crystal  symmetry  case  theory  volume per atom [Å^3/atom]
Mg4Mo3WN8  Imm2  -2% biaxial strain in the (001) plane  PBEsol  9.3
Al3Sc2In2N7  I4/mmm  -0.75% biaxial strain in the (001) plane  PBEsol  10.5
Hg3SbI3  Pm  -  PET-OMAD-S (machine-learned potential)  39.7
tetragonal AlInAuCuTe4  I-4  +1.6% biaxial strain in the (110) plane  LDA  29.1
rhombohedral Hg5SSeTe3  R3m  -1.6% biaxial strain in the (0001) plane  r²SCAN  31.9
orthorhombic Hg2Cd3S4Te  Imm2  -  r²SCAN  27.5
CuAl3P2Se2  P-4m2  -  PBEsol  20.9
orthorhombic Al2Pt2CoCrTi2  Pmmm  -  PBEsol  13.6